compound	space group	system	functional	remark	result
H-covered Si(001)-2×1, strained by −1.5% in its plane	-	reaction SiH2(g) + H* → SiH3* (insertion in a surface bond) at a surface Si atom, 2.29 nm² cell	r2SCAN+rVV10	not checked against measurements; a structure isn't fully relaxed	product energy referenced to the separated reactants -2.98 eV
Ru(PF3)3(ads) → Ru(PF3)2(ads) + PF3(ads) on RuAl(100) with Al termination	-	-	rev-vdW-DF2	this method puts whole depositions too far uphill; an adsorbate has partly split	surface reaction energy ΔE, each adsorbate in its own cell -0.17 eV
benzaldehyde adsorbed on dried amorphous SiO2, with strained, exposed Si and 1.4 free OH per nm²	-	coverage 0.69 per nm², reacted: its O on 1 Si, 1 of its C on 1 O, inserted into a surface bond, and in the surface 1 Si-O bond opened	r2SCAN+rVV10	this method missed its lab check; one small patch, and a learned potential made the glass; the surface is metastable, as it has a lower form; other products may be lower	reaction energy for chemisorption from the gas, with reaction at the surface (negative = exothermic) -2.07 eV
amorphous Si3N4 with 4.3 NH2 and 4.3 NH per nm²	-	band of the symmetric N-H stretch of NH2 bonded to Si (3 modes per cell), 1.2 nm² cell	GGA-PBEsol	not checked against measurements; one small patch, and a learned potential made the glass	out-of-plane IR intensity per cell 8.7 km/mol
TiBr2* → TiBr* + Br* on N/Ti-terminated TiN(100)	-	-	harmonic transition-state theory on RPBE//rev-vdW-DF2	-	log10 of the forward rate coefficient in s⁻¹ at 200 °C -1.5; log10 of the forward rate coefficient in s⁻¹ at 300 °C 1.0; log10 of the forward rate coefficient in s⁻¹ at 400 °C 2.7; log10 k_b (s⁻¹ per site, unit coverages) at 300 °C 10.7
ZnO (zinc(II) oxide)	-	lanthanum-on-zinc substitution (La_Zn), charge state +1, free-carrier scattering neglected, directionally averaged	r2SCAN + T-matrix and Boltzmann transport	this method missed its lab check on dopants that give free carriers; the defect's scattering is probably a little low	critical defect concentration for a 10% drop in κ_L at 300 K 5.3e+18 per cm³; critical defect concentration for a 50% drop in κ_L at 300 K 1.3e+20 per cm³
the aqueous conversion of [HfCl3(OH)(H2O)2] (octahedral, singlet) to [HfCl3(OH)(H2O)3] (pentagonal bipyramidal, singlet)	-	balanced by liquid water	ωB97M-V/SMD//B3LYP-D4 with 12 explicit outer waters and a learned potential's vibrations	not checked against measurements; unsure by about 10 kJ/mol	ΔG° at 25 °C 19.0 kJ mol⁻¹
amorphous InGaZnO4 with a surface OH density of 6.9 nm⁻²	-	surface Zn atom (bonded to 4 O, and to Cl of the adsorbate; 3.4 Å below the adsorbate-free surface's top heavy atom) beside intact adsorbed SiCl4, coverage = 0.86/nm2	r2SCAN ΔSCF on r2SCAN+rVV10 geometries	its lab check passed, but had no case like this; one small patch, and a learned potential made the glass; the surface is metastable, as it has a lower form; at best metastable, as a reacted form is lower	ΔE_B(Zn 2p3/2) relative to the substrate line 0.25 eV; Zn 2p3/2 CLS in the initial-state approximation, relative to the substrate peak 0.11 eV; Zn 2p3/2 XPS shift due to final-state effects, measured from the substrate's own peak 0.14 eV
Zn(C2H5)2 adsorbed on Zn-precovered Mo(110) with 14.3 Zn atoms per nm²	-	cell cross-section 1.12 nm^2	rev-vdW-DF2	this method missed its lab check on clean surfaces	adsorption energy E_ads (negative = bound) -0.64 eV
gaseous Pd(OH)2	-	name: dihydroxopalladium	binary-encounter-Bethe (BEB) theory on Hartree-Fock orbitals with an ωB97M-V threshold	not checked against measurements; its ionization threshold is unsure; Hartree-Fock's electronic state may differ from DFT's	maximum total EI cross section 8.15 Å²; electron energy at the peak of the ionisation cross section 95 eV
AlTi2C	#194	Ag_i migration	RPBE on r2SCAN geometries	not checked against measurements	migration barrier within the (001) plane 0.25 eV; upper bound on the migration barrier for three-dimensional diffusion 7.73 eV; solution energy at the highest saddle point, relative to bulk Ag 1.52 eV
gaseous MoCl3	-	name: molybdenum trichloride	binary-encounter-Bethe (BEB) theory on Hartree-Fock orbitals with an ωB97M-V threshold	not checked against measurements; Hartree-Fock's electronic state may differ from DFT's	ionization rate constant K_iz for Maxwellian electrons at T_e = 2 eV 2.7e-16 m³/s; ionization rate constant K_iz for Maxwellian electrons at T_e = 3 eV 2.4e-15 m³/s; ionization rate constant K_iz for Maxwellian electrons at T_e = 5 eV 1.7e-14 m³/s; ionization rate constant K_iz for Maxwellian electrons at T_e = 10 eV 9.1e-14 m³/s
amorphous Ta2O5 with OH (rearranged, 6.3 HF adsorbed per nm²)	-	1.27 nm^2 surface supercell	r2SCAN+rVV10	a rebuilt layer, which a real surface needn't reach; from a provisional projection; one patch of a glass that a learned potential made	arithmetic mean of the H-O ICOHP over added H atoms bonded to 1 O -9.25 eV; mean BO(H–O) by ICOBI, added H bonded to 1 O 0.74
TaN(10-11) surface reaction Ta(CH3)2(NH3)Cl2* → Ta(CH3)2(NH2)Cl2* + H* (ε phase, N-terminated slab)	-	-	harmonic transition-state theory on RPBE//rev-vdW-DF2	further bonds break past the saddle	log10 of the forward rate coefficient in s⁻¹ at 200 °C 3.4; log10 of the forward rate coefficient in s⁻¹ at 300 °C 5.0; log10 of the forward rate coefficient in s⁻¹ at 400 °C 6.2; log10 k_b (s⁻¹ per site, unit coverages) at 300 °C -3.0
polar orthorhombic (Pca21) Hf0.5Zr0.5O2 with Lu on 6.25% of the cation sites and compensating vacancies on 1.56% of the O sites	-	(111) film at +2% biaxial strain, one quasi-random Hf15Zr15Lu2O63 cell, single domain, axis 1 the long one and 3 along the polarization as counted from fluorite	r²SCAN	not checked against measurements	elastic stiffness coefficient c44 (Voigt notation) 76 GPa; elastic stiffness coefficient c55 (Voigt notation) 52 GPa; elastic stiffness coefficient c66 (Voigt notation) 95 GPa
interstitial Ir in amorphous HfO2	-	q = +3, average of the lowest-energy sites of the cells	r²SCAN	a learned potential made the glass	net Bader charge of Ir 1.32 e; total spin magnetic moment 0 μ_B
monoclinic (P21/c) Hf0.5Zr0.5O2 with Y on 6.25% of the cation sites, Ce on 3.12% of the cation sites and compensating vacancies on 1.56% of the O sites	-	stress-free, one quasi-random Zr15Hf14Y2CeO63 cell	r²SCAN	not checked against measurements	average high-frequency dielectric constant ε_∞ 4.68
Ga monomer on bare GaN(10-10)	-	-	transition-state theory on rev-vdW-DF2 with r2SCAN+rVV10's prefactor	the same calculation in r2SCAN+rVV10 missed its lab check on barriers; the prefactor is assumed, and may be tenfold off	Γ_hop per path in the easiest direction at 25 °C 8.3e+07 s⁻¹; Γ_hop per path in the easiest direction at 100 °C 7.1e+08 s⁻¹; Γ_hop per path in the easiest direction at 250 °C 8.3e+09 s⁻¹; Γ_hop per path in the easiest direction at 400 °C 3.2e+10 s⁻¹
gas-phase reaction HfF(OH)3 → Hf(OH)3 + F	-	-	CCSD(T)//PBE0-D3(BJ)	not checked against measurements	bond dissociation enthalpy (BDE) at 298 K 669.3 kJ mol⁻¹
substrate-free Hf0.5Zr0.5O2 film 8 cation layers thick, cut parallel to the (-101) plane of the monoclinic P21/c crystal	-	Hf/Zr/Hf/Zr plane sequence, 1 O replaced per side per 35 Å² cell, with 2 Cl for every O removed	PBEsol on r2SCAN+rVV10 geometries	not checked against measurements	surface formation energy (mean of both faces, relative to the crystal and free HCl and H2O at 0 K) 0.49 J/m²; relative energy (references: monoclinic P21/c bulk, free HCl and free H2O, 0 K) 135.0 meV per cation; energy of the exchange reaction between the bare film and HCl, evolving H2O, per O replaced by 2 Cl (negative if exothermic) -1.987 eV; absolute difference in E_vac between the top and bottom surfaces 0.00 eV
bixbyite In2O3	Ia-3	Be on In's site, on the In site with 6 O neighbours at a mean 2.19 Å, net spin 2 μB at charge +1 and 1 μB at charge 0	DD-r2SCAN	the same atoms are lower as another defect; the host also self-traps holes; such barriers missed their lab check, and real ones can be far lower	ΔE_b for h⁺ capture (Marcus), initial charge state 0 0.02 eV
D022 Pd3Ta	-	-	GGA-PBEsol	not checked against measurements	product of bulk resistivity and electron mean free path for current along a, with constant mean free path 14.0 ×10⁻¹⁶ Ω m²; c-axis ρ₀λ figure of merit in the constant-mean-free-path approximation 17.2 ×10⁻¹⁶ Ω m²; (ρ₀λ)_avg, average over transport directions, constant mean free path 14.9 ×10⁻¹⁶ Ω m²
gaseous MoCp2F	-	name: bis(cyclopentadienyl)fluoromolybdenum	B2GP-PLYP-D3(BJ)//ωB97X-D3(BJ)	not checked against measurements	vertical ionization energy 6.19 eV; adiabatic ionization energy 5.93 eV; vertical EA 0.50 eV; adiabatic electron affinity (EA_a) 0.96 eV; anion vertical detachment energy 1.21 eV
the bcc Ta(110) / bcc Mo(110) junction	-	listed from the bottom up, strained by up to 2.4%, close-packed rows parallel	r²SCAN	this method missed its lab check; an idealized interface	work of adhesion between the lower Ta and the upper Mo 6.04 J/m²